With OFR2, we obtain for TiAu2 (space group I4/mmm) a density of states within about 0.4 eV of the Fermi level of 0.547 states/eV per atom, a spin polarisation near the Fermi level of 39.47 % and a largest spin moment on one atom of 0.344 μB.